Simulation summary

## Σ3 (55-1)/(117)[1-10] asymmetric tilt grain boundary in fluorite CoSi2
PBEsol + Landauer transport results
remark: the same calculation in r2SCAN missed its lab check on pure metals' clean boundaries; may depend on the cell's size
specific resistance: 1.64 fΩ m²
mean electron reflection probability (incident from the (55-1) grain): 57.0 %
mean electron reflection probability (incident from the (117) grain): 56.7 %
Landauer conductance per area: 0.3478 ×10¹⁵ S/m²

## the Σ13 (510)[001] symmetric tilt grain boundary in fcc Cu
LAK + Landauer transport results
remark: the same calculation in r2SCAN missed its lab check
specific resistance: 0.115 fΩ m²
mean electron reflection probability: 11.5 %
Landauer conductance per area: 0.9970 ×10¹⁵ S/m²

## Σ19 (116)[1-10] symmetric tilt grain boundary in bcc V
LDA + Landauer transport results
remark: the same calculation in r2SCAN missed its lab check; its magnetic state is unsure; may not be converged
specific resistance: 0.564 fΩ m²
mean electron reflection probability: 55.9 %
Landauer conductance per area: 0.9913 ×10¹⁵ S/m²

## fcc Cu(111) / AlAu2-terminated P21/m AuAl(101) junction, stack given from the bottom upwards, 11:2 matched surface cells, coherency strain up to 2.1%, azimuthal misorientation 7° between successive crystals' close-packed rows
r2SCAN + Landauer transport results
remark: this method missed its lab check on sharp joins of pure metals; an idealized interface
specific resistance: 0.923 fΩ m²
mean electron reflection probability (incident from the lower Cu): 59.9 %
mean electron reflection probability (incident from the upper AuAl): 22.6 %
Landauer conductance per area: 0.4474 ×10¹⁵ S/m²

## bcc-W(110)/C/bcc-W(110) with an interfacial C areal density of 7 nm⁻², stack order bottom → top, close-packed rows ∥
PBEsol with spin–orbit coupling + Landauer transport results
remark: the same calculation in r2SCAN missed its lab check on sharp joins of pure metals; an idealized interface
specific resistance: 1.31 fΩ m²
mean electron reflection probability: 49.4 %
Landauer conductance per area: 0.3781 ×10¹⁵ S/m²

## the (10-13)[1-210] symmetric tilt grain boundary in hcp Os
LAK + Landauer transport results
remark: the same calculation in r2SCAN missed its lab check
specific resistance: 0.431 fΩ m²
mean electron reflection probability: 38.5 %
Landauer conductance per area: 0.8935 ×10¹⁵ S/m²

## Σ3 (110) twist grain boundary in bcc Ta
PBEsol with spin–orbit coupling + Landauer transport results
remark: the same calculation in r2SCAN missed its lab check
specific resistance: 0.502 fΩ m²
mean electron reflection probability: 46.7 %
Landauer conductance per area: 0.9310 ×10¹⁵ S/m²

## C40 TaSi2(0001) / 7 atomic planes of Ta-terminated rock-salt TaN(111) / C40 TaSi2(0001) junction, stack listed bottom to top, 3:7:3 surface unit cells, maximum strain 0.4%, twist between close-packed rows of successive crystals 17° then 17°
LAK + Landauer transport results
remark: the same calculation in r2SCAN missed its lab check on sharp joins of pure metals; an idealized interface
specific resistance: 4.77 fΩ m²
mean electron reflection probability: 61.8 %
Landauer conductance per area: 0.1294 ×10¹⁵ S/m²